DFT results

detailed balance with unit sticking on rev-vdW-DF2 run on NiCp2 adsorbed on Si-terminated NiSi2(111) (remark: this method missed its lab check on binding energies) finished: log10 of the desorption rate constant in s⁻¹ (200 °C) = 6.4, log10 of the desorption rate constant in s⁻¹ (300 °C) = 8.5, log10 of the desorption rate constant in s⁻¹ (400 °C) = 10.0
detailed balance with unit sticking on optB88-vdW//rev-vdW-DF2 run on N(CH3)3 adsorbed on Cu(111) (remark: the same calculation in rev-vdW-DF2 missed its lab check on binding energies) finished: log10 of the desorption rate constant in s⁻¹ (200 °C) = 7.6, log10 of the desorption rate constant in s⁻¹ (300 °C) = 9.1, log10 of the desorption rate constant in s⁻¹ (400 °C) = 10.1
detailed balance with unit sticking on r2SCAN+rVV10//rev-vdW-DF2 run on CH3Cl on Si-terminated tetragonal WSi2(112) (remark: the same calculation in rev-vdW-DF2 missed its lab check on binding energies) finished: log10 of the desorption rate constant in s⁻¹ (200 °C) = 10.5, log10 of the desorption rate constant in s⁻¹ (300 °C) = 11.1, log10 of the desorption rate constant in s⁻¹ (400 °C) = 11.4
detailed balance with unit sticking on r2SCAN+rVV10//rev-vdW-DF2 run on HI adsorbed on Ni-terminated δ-Ni2Si(100) (axes b < a < c) (remark: the same calculation in rev-vdW-DF2 missed its lab check on binding energies) finished: log10 of the desorption rate constant in s⁻¹ (200 °C) = 5.9, log10 of the desorption rate constant in s⁻¹ (300 °C) = 7.3, log10 of the desorption rate constant in s⁻¹ (400 °C) = 8.3
detailed balance with unit sticking on r2SCAN+rVV10//rev-vdW-DF2 run on Si-terminated MoSi2(10-11) slab (hexagonal bulk structure) with CH3NH2 adsorbed (remark: the same calculation in rev-vdW-DF2 missed its lab check on binding energies) finished: log10 of the desorption rate constant in s⁻¹ (200 °C) = 2.7, log10 of the desorption rate constant in s⁻¹ (300 °C) = 5.2, log10 of the desorption rate constant in s⁻¹ (400 °C) = 6.9
detailed balance with unit sticking on r2SCAN+rVV10//rev-vdW-DF2 run on cod adsorbed on Al-terminated θ-CuAl2(001), cod: 1,5-cyclooctadiene (remark: the same calculation in rev-vdW-DF2 missed its lab check on binding energies) finished: log10 of the desorption rate constant in s⁻¹ (200 °C) = 2.4, log10 of the desorption rate constant in s⁻¹ (300 °C) = 5.1, log10 of the desorption rate constant in s⁻¹ (400 °C) = 6.9
detailed balance with unit sticking on r2SCAN+rVV10//rev-vdW-DF2 run on MoO2Cl on Mo/N-terminated β-Mo2N(001) (remark: the same calculation in rev-vdW-DF2 missed its lab check on binding energies) finished: log10 of the desorption rate constant in s⁻¹ (200 °C) = -41.5, log10 of the desorption rate constant in s⁻¹ (300 °C) = -30.9, log10 of the desorption rate constant in s⁻¹ (400 °C) = -23.5
detailed balance with unit sticking on RPBE//rev-vdW-DF2 run on Al(CH3)BrCl adsorbed on Al-terminated γ-TiAl(110) (remark: the same calculation in rev-vdW-DF2 missed its lab check on binding energies) finished: log10 of the desorption rate constant in s⁻¹ (200 °C) = 7.8, log10 of the desorption rate constant in s⁻¹ (300 °C) = 9.4, log10 of the desorption rate constant in s⁻¹ (400 °C) = 10.5
detailed balance with unit sticking on optB88-vdW//rev-vdW-DF2 run on CH3OH on Co/Si-terminated CoSi(100) (remark: the same calculation in rev-vdW-DF2 missed its lab check on binding energies) finished: log10 of the desorption rate constant in s⁻¹ (200 °C) = 7.9, log10 of the desorption rate constant in s⁻¹ (300 °C) = 9.3, log10 of the desorption rate constant in s⁻¹ (400 °C) = 10.2
detailed balance with unit sticking on optB88-vdW//rev-vdW-DF2 run on Ir(acac)(CO)2 adsorbed on Si-terminated IrSi(011) (axes b < a < c), acac: acetylacetonate (remark: the same calculation in rev-vdW-DF2 missed its lab check on binding energies) finished: log10 of the desorption rate constant in s⁻¹ (200 °C) = -8.8, log10 of the desorption rate constant in s⁻¹ (300 °C) = -4.0, log10 of the desorption rate constant in s⁻¹ (400 °C) = -0.6
detailed balance with unit sticking on optB88-vdW//rev-vdW-DF2 run on AlCpI2 adsorbed on Al/Ir-terminated IrAl(110) (remark: the same calculation in rev-vdW-DF2 missed its lab check on binding energies; some starts fell apart, so it may be short-lived) finished: log10 of the desorption rate constant in s⁻¹ (200 °C) = -16.3, log10 of the desorption rate constant in s⁻¹ (300 °C) = -10.0, log10 of the desorption rate constant in s⁻¹ (400 °C) = -5.6
detailed balance with unit sticking on RPBE//rev-vdW-DF2 run on CH3CCH adsorbed on CsCl-type RuSi(110) with Ru/Si termination (remark: the same calculation in rev-vdW-DF2 missed its lab check on binding energies) finished: log10 of the desorption rate constant in s⁻¹ (200 °C) = 9.3, log10 of the desorption rate constant in s⁻¹ (300 °C) = 10.8, log10 of the desorption rate constant in s⁻¹ (400 °C) = 11.7
detailed balance with unit sticking on r2SCAN+rVV10//rev-vdW-DF2 run on SiCl3CH2CHCH2(ads) on CoSi2(111) with Si termination (remark: the same calculation in rev-vdW-DF2 missed its lab check on binding energies) finished: log10 of the desorption rate constant in s⁻¹ (200 °C) = 10.4, log10 of the desorption rate constant in s⁻¹ (300 °C) = 11.9, log10 of the desorption rate constant in s⁻¹ (400 °C) = 12.9
detailed balance with unit sticking on rev-vdW-DF2 run on CH3CHCH2 adsorbed on Al-terminated RuAl(100) (remark: this method missed its lab check on binding energies) finished: log10 of the desorption rate constant in s⁻¹ (200 °C) = 8.3, log10 of the desorption rate constant in s⁻¹ (300 °C) = 9.8, log10 of the desorption rate constant in s⁻¹ (400 °C) = 10.9
detailed balance with unit sticking on RPBE//rev-vdW-DF2 run on CO on Al/Ni-terminated NiAl(110) (remark: the same calculation in rev-vdW-DF2 missed its lab check on binding energies) finished: log10 of the desorption rate constant in s⁻¹ (200 °C) = 6.5, log10 of the desorption rate constant in s⁻¹ (300 °C) = 8.0, log10 of the desorption rate constant in s⁻¹ (400 °C) = 9.1
detailed balance with unit sticking on optB88-vdW//rev-vdW-DF2 run on Hacac adsorbed on Ni/Si-terminated NiSi(111), Hacac: acetylacetone (enol) (remark: the same calculation in rev-vdW-DF2 missed its lab check on binding energies) finished: log10 of the desorption rate constant in s⁻¹ (200 °C) = 2.0, log10 of the desorption rate constant in s⁻¹ (300 °C) = 5.1, log10 of the desorption rate constant in s⁻¹ (400 °C) = 7.2
detailed balance with unit sticking on r2SCAN+rVV10//rev-vdW-DF2 run on HBr adsorbed on Si-terminated ZrSi2(021) (axes c < a < b) (remark: the same calculation in rev-vdW-DF2 missed its lab check on binding energies; some starts fell apart, so it may be short-lived) finished: log10 of the desorption rate constant in s⁻¹ (200 °C) = 11.8, log10 of the desorption rate constant in s⁻¹ (300 °C) = 12.3, log10 of the desorption rate constant in s⁻¹ (400 °C) = 12.6
detailed balance with unit sticking on rev-vdW-DF2 run on MoH2Cp2 adsorbed on Mo(111) (remark: this method missed its lab check on binding energies; some starts fell apart, so it may be short-lived) finished: log10 of the desorption rate constant in s⁻¹ (200 °C) = -22.4, log10 of the desorption rate constant in s⁻¹ (300 °C) = -15.4, log10 of the desorption rate constant in s⁻¹ (400 °C) = -10.4
detailed balance with unit sticking on optB88-vdW//rev-vdW-DF2 run on AlH(N(CH3)2)2 adsorbed on Al-terminated Al3Ta(110) (remark: the same calculation in rev-vdW-DF2 missed its lab check on binding energies) finished: log10 of the desorption rate constant in s⁻¹ (200 °C) = -11.5, log10 of the desorption rate constant in s⁻¹ (300 °C) = -6.0, log10 of the desorption rate constant in s⁻¹ (400 °C) = -2.3
detailed balance with unit sticking on rev-vdW-DF2 run on SiO adsorbed on Ru(10-15) (remark: this method missed its lab check on binding energies) finished: log10 of the desorption rate constant in s⁻¹ (200 °C) = -27.2, log10 of the desorption rate constant in s⁻¹ (300 °C) = -19.6, log10 of the desorption rate constant in s⁻¹ (400 °C) = -14.2
detailed balance with unit sticking on r2SCAN+rVV10//rev-vdW-DF2 run on SiCl3OCH(CH3)2 on Si/Ti-terminated Ti5Si3(0001) (remark: the same calculation in rev-vdW-DF2 missed its lab check on binding energies; run without spin, with rev-vdW-DF2's change with spin added; the program warned about an electronic state; some starts fell apart, so it may be short-lived) finished: log10 of the desorption rate constant in s⁻¹ (200 °C) = -8.6, log10 of the desorption rate constant in s⁻¹ (300 °C) = -4.0, log10 of the desorption rate constant in s⁻¹ (400 °C) = -0.8
detailed balance with unit sticking on r2SCAN+rVV10//rev-vdW-DF2 run on TiCpCl3 adsorbed on Si-terminated C49-TiSi2(021) (axes a < c < b) (remark: the same calculation in rev-vdW-DF2 missed its lab check on binding energies) finished: log10 of the desorption rate constant in s⁻¹ (200 °C) = 9.9, log10 of the desorption rate constant in s⁻¹ (300 °C) = 11.1, log10 of the desorption rate constant in s⁻¹ (400 °C) = 11.9
detailed balance with unit sticking on optB88-vdW//rev-vdW-DF2 run on AlF3/Rh(211) adsorption system (remark: the same calculation in rev-vdW-DF2 missed its lab check on binding energies) finished: log10 of the desorption rate constant in s⁻¹ (200 °C) = -1.9, log10 of the desorption rate constant in s⁻¹ (300 °C) = 1.1, log10 of the desorption rate constant in s⁻¹ (400 °C) = 3.3
detailed balance with unit sticking on RPBE//rev-vdW-DF2 run on C2H2/Pt(111) adsorption system (remark: the same calculation in rev-vdW-DF2 missed its lab check on binding energies) finished: log10 of the desorption rate constant in s⁻¹ (200 °C) = -2.5, log10 of the desorption rate constant in s⁻¹ (300 °C) = 0.9, log10 of the desorption rate constant in s⁻¹ (400 °C) = 3.3
detailed balance with unit sticking on optB88-vdW//rev-vdW-DF2 run on TaCl5 adsorbed on N-terminated ε-TaN(10-11) (remark: the same calculation in rev-vdW-DF2 missed its lab check on binding energies) finished: log10 of the desorption rate constant in s⁻¹ (200 °C) = -26.9, log10 of the desorption rate constant in s⁻¹ (300 °C) = -19.2, log10 of the desorption rate constant in s⁻¹ (400 °C) = -13.8
detailed balance with unit sticking on r2SCAN+rVV10//rev-vdW-DF2 run on AlCl on Al/Rh-terminated RhAl(110) (remark: the same calculation in rev-vdW-DF2 missed its lab check on binding energies) finished: log10 of the desorption rate constant in s⁻¹ (200 °C) = -21.3, log10 of the desorption rate constant in s⁻¹ (300 °C) = -14.8, log10 of the desorption rate constant in s⁻¹ (400 °C) = -10.3
detailed balance with unit sticking on optB88-vdW//rev-vdW-DF2 run on NO(ads) on Mo5Si3(110) with Si termination (remark: the same calculation in rev-vdW-DF2 missed its lab check on binding energies) finished: log10 of the desorption rate constant in s⁻¹ (200 °C) = -12.3, log10 of the desorption rate constant in s⁻¹ (300 °C) = -7.2, log10 of the desorption rate constant in s⁻¹ (400 °C) = -3.6
detailed balance with unit sticking on rev-vdW-DF2 run on IrF6 adsorbed on Ir(211) (remark: this method missed its lab check on binding energies; some starts fell apart, so it may be short-lived) finished: log10 of the desorption rate constant in s⁻¹ (200 °C) = -14.2, log10 of the desorption rate constant in s⁻¹ (300 °C) = -8.9, log10 of the desorption rate constant in s⁻¹ (400 °C) = -5.2
detailed balance with unit sticking on r2SCAN+rVV10//rev-vdW-DF2 run on Co(CO)4/Co(0001) adsorption system (remark: the same calculation in rev-vdW-DF2 missed its lab check on binding energies; a ligand is bound by another atom than usual; its magnetic state may differ from rev-vdW-DF2's) finished: log10 of the desorption rate constant in s⁻¹ (200 °C) = -17.2, log10 of the desorption rate constant in s⁻¹ (300 °C) = -10.7, log10 of the desorption rate constant in s⁻¹ (400 °C) = -6.2
detailed balance with unit sticking on rev-vdW-DF2 run on SiBr3I(ads) on Mo3Si(110) with Si termination (remark: this method missed its lab check on binding energies) finished: log10 of the desorption rate constant in s⁻¹ (200 °C) = 8.1, log10 of the desorption rate constant in s⁻¹ (300 °C) = 9.6, log10 of the desorption rate constant in s⁻¹ (400 °C) = 10.6
detailed balance with unit sticking on RPBE//rev-vdW-DF2 run on C(CHCH3)CHCHCHCH ring adsorbed on Al/Co-terminated CoAl(110) (remark: the same calculation in rev-vdW-DF2 missed its lab check on binding energies) finished: log10 of the desorption rate constant in s⁻¹ (200 °C) = 10.6, log10 of the desorption rate constant in s⁻¹ (300 °C) = 11.9, log10 of the desorption rate constant in s⁻¹ (400 °C) = 12.9